compound & space group & system & theory & calculated band gap [eV] & measured \\
\hline
Li$_{3}$Ag$_{3}$H$_{5}$Br & P3m1 & - & PBE+D3(BJ) & 0.0 & - \\
NbMo2ReS8 & - & two-dimensional crystal, isotropic in-plane strain of +3% & HSE06 hybrid DFT & 1.1 & - \\
Ti$_{2}$SnSiO$_{8}$ & Pmmm & under an applied pressure of 8 GPa & r2SCAN meta-GGA & 1.8 & - \\
PbSnF$_{4}$ & C222$_{1}$ & +2% (010) biaxial strain & DFT (PBEsol) & 3.2 & unstrained PbSnF4 (fluorite, Fm-3m): band gap = 3.5 eV (quenched to room temperature) \\